DFT-LDA run on HfTaS₂Te₂ in P2/m finished: DOS near E_F (about ±0.2 eV) = 0.501 states/eV per atom
DFT (PBE) run on W3Mo2Si10 in C2/m, (001) surface, 14.8 Å film finished: DOS near E_F (about ±0.2 eV) = 0.375 states/eV per atom
DFT (PBEsol) run on (112̄0) NbMoB₄ surface in P6/mmm, 7.7-Å-thick slab finished: DOS near E_F (about ±0.2 eV) = 0.429 states/eV per atom
DFT-LDA run on lanthanum tritelluride in Cmcm, 2D form, N = 2 layers (remark: doubtful) finished: DOS near E_F (about ±0.2 eV) = 0.255 states/eV per atom
DFT-LDA run on bcc Fe in Im-3m, (111) surface, 4.9 Å film finished: DOS near E_F (about ±0.2 eV) = 1.187 states/eV per atom, spin polarisation of the electronic states near the Fermi level = -41.19 %, highest spin moment of any atom = 2.967 μ_B
DFT (PBE) run on (010) ordered W₀.₅Mo₀.₅ surface in Cmmm, 11.3-Å-thick slab finished: DOS near E_F (about ±0.2 eV) = 0.768 states/eV per atom
DFT (PBE) run on CoCu₂ in Fm3̄m finished: DOS near E_F (about ±0.2 eV) = 1.521 states/eV per atom, spin polarisation of the electronic states near the Fermi level = -76.19 %, Hill shear modulus = 4.19 GPa, Hill-averaged Young's modulus = 12.40 GPa, elastic tensor component C11 = 106.7 GPa, elastic tensor component C12 = 104.2 GPa
optB86b-vdW run on Sb₄As₃Br₃ in C2/m finished: DOS near E_F (about ±0.2 eV) = 0.154 states/eV per atom
DFT-LDA run on RuCuAl4 in R-3m, (11-20) surface, 4.0 Å film finished: DOS near E_F (about ±0.2 eV) = 0.700 states/eV per atom
DFT (PBE) run on (100) anti-rutile dititanium nitride surface, 12.3-Å-thick slab finished: DOS near E_F (about ±0.2 eV) = 0.859 states/eV per atom
DFT-LDA run on PtPdGeSi in Pmn21, (100) surface, 7.2 Å film finished: DOS near E_F (about ±0.2 eV) = 0.398 states/eV per atom
DFT (r2SCAN) run on Ti3NbAl2C2 in P3m1, (11-20) surface, 6.1 Å film finished: DOS near E_F (about ±0.2 eV) = 0.559 states/eV per atom
DFT (r2SCAN) run on Ir4ZnAlB4 in C2/m, (110) surface, 11.3 Å film finished: DOS near E_F (about ±0.2 eV) = 0.460 states/eV per atom
PBE+D3(BJ) run on PtAsBr in P3m1 (remark: doubtful) finished: DOS near E_F (about ±0.2 eV) = 0.105 states/eV per atom
DFT (PBEsol) run on (101̄0) NiAs-type vanadium phosphide surface, 8.0-Å-thick slab finished: DOS near E_F (about ±0.2 eV) = 0.894 states/eV per atom
optB88-vdW run on MgLaAuAl in F-43m finished: DOS near E_F (about ±0.2 eV) = 0.454 states/eV per atom, avg. Fermi velocity v_F = 6.593 10⁵ m/s
DFT-LDA run on (110) VFe surface in Pm3̄m, 8.0-Å-thick slab finished: DOS near E_F (about ±0.2 eV) = 1.165 states/eV per atom, spin polarisation of the electronic states near the Fermi level = 18.47 %, highest spin moment of any atom = 0.295 μ_B
DFT (PBE) run on GdPd3 in Pm-3m, (111) surface, 9.4 Å film (remark: doubtful) finished: DOS near E_F (about ±0.2 eV) = 0.435 states/eV per atom, spin polarisation of the electronic states near the Fermi level = 4.92 %
DFT (PBE) run on hexagonal WC in P-6m2, (11-20) surface, 8.8 Å film finished: DOS near E_F (about ±0.2 eV) = 0.397 states/eV per atom
DFT (PBEsol) run on TiPt, (100) thin film, roughly 9 Å in thickness, outermost Pt sites occupied by Ni finished: DOS near E_F (about ±0.2 eV) = 1.267 states/eV per atom
DFT (PBEsol) run on TaN in P-62m, (10-10) surface, 12.0 Å film finished: DOS near E_F (about ±0.2 eV) = 0.348 states/eV per atom
DFT (PBE) run on ScNbPS2 in R3m, sheet, 3 layers finished: DOS near E_F (about ±0.2 eV) = 0.442 states/eV per atom
DFT-LDA run on (0001) indium surface in P6₃/mmc, 19.0-Å-thick slab finished: DOS near E_F (about ±0.2 eV) = 0.481 states/eV per atom
DFT (PBEsol) run on CoNiGeSi in P21, (001) surface, 4.5 Å film finished: DOS near E_F (about ±0.2 eV) = 0.728 states/eV per atom
PBE+D3(BJ) run on Ba2GeSi, (010) film, about 8 Å thick (on the ordered crystal's own axes), with Pb for the outermost Si finished: DOS near E_F (about ±0.2 eV) = 0.920 states/eV per atom
DFT (r2SCAN) run on (112̄0) diyttrium carbide electride surface in R3̄m, 7.2-Å-thick slab finished: DOS near E_F (about ±0.2 eV) = 0.729 states/eV per atom
r2SCAN+rVV10 run on SnPtS₂Se₂ in C2/m (remark: doubtful) finished: DOS near E_F (about ±0.2 eV) = 0.037 states/eV per atom
revPBE run on (100) RuIr surface in C2/m, 4.4-Å-thick slab finished: DOS near E_F (about ±0.2 eV) = 1.498 states/eV per atom
DFT-LDA run on magnesium in R3̄m finished: DOS near E_F (about ±0.2 eV) = 0.400 states/eV per atom
DFT (r2SCAN) run on LaScTe in P4/nmm, (100) surface, 6.7 Å film finished: DOS near E_F (about ±0.2 eV) = 1.143 states/eV per atom
r2SCAN+rVV10 run on AlBNSb in P3m1 finished: DOS near E_F (about ±0.2 eV) = 0.076 states/eV per atom
DFT (PBEsol) run on (001) ordered TiGe₀.₅Si₁.₅ surface in P2/c, 8.6-Å-thick slab finished: DOS near E_F (about ±0.2 eV) = 0.700 states/eV per atom